r²SCAN predicts that ZnAg2Se4 [I41/a, tetragonal] (on the lattice of Ag2CdSe4) has a mean density of states in a window of roughly ±0.4 eV centred on EF of 0.351 states/eV per atom.
HSE gives K2Ca2SbBi [P4mm] a wavenumber of the lowest-lying optical phonon at the Brillouin zone centre (negative if imaginary) of 49.04 cm⁻¹.
HSE predicts that LaZnAl [Imm2] has a mean density of states in a window of roughly ±0.2 eV centred on EF of 0.355 states/eV per atom.
vdW-DF-cx gives periclase (magnesium monoxide) (+3.6% biaxial strain in the (110) plane) a strain energy of 26.67 meV atom⁻¹ and an average of the two in-plane principal stresses (tension taken as positive) of 11.64 GPa.
HISS predicts that NbTi5 [P6/mmm, hexagonal] has a Debye temperature (elastic) of 489.4 K.
PET-MAD-S 1.6 (machine-learned potential) gives In3LuC6N12 [R3, rhombohedral] a formation energy of -0.3 eV atom⁻¹.
optB86b-vdW+U predicts that Mn2CaO8 [P-3m1, trigonal] (remark: doubtful) has a reciprocal of the direction-averaged inverse hole effective mass of 2.781 m_0.
HSE predicts that Li2GeSe3 [Imm2, orthorhombic] (+2% biaxial strain in the (001) plane) has a maximum distance from Se to its first-shell neighbors of 2.643 Å and a lattice strain perpendicular to the (001) planes of -2.228 %.
TM predicts that Co3TaTi4 [P4/mmm, tetragonal] (+1.6% uniaxial strain along [110]) has a theoretical band-gap energy of 0.0 eV.
GGA-PBEsol predicts that Nb5V [C2/m] (remark: without LO-TO splitting) has a highest-frequency Γ mode without LO–TO splitting of 206 cm⁻¹.
HISS gives SnPbIn2Rb2 [P4mm, tetragonal] an isotropic shear modulus μ (Hill approximation) of 8.75 GPa, a modulus of elasticity (Hill average) of 22.55 GPa, a C11 of 37.88 GPa, a C12 of 22.36 GPa, a C13 of 8.00 GPa and a C33 of 21.36 GPa.
r²SCAN predicts that Pt3Ir [Cmmm, orthorhombic] has a volume of 15 A^3/atom.